First-principles data

At the BLYP level, the (11-20) face of AgTlO$_2$ in No. 166 (film 8.6 angstroms in thickness) (remark: doubtful: it includes the strain energy of another functional's geometry) shows an E$_{surf}$ of 0.34 J m⁻².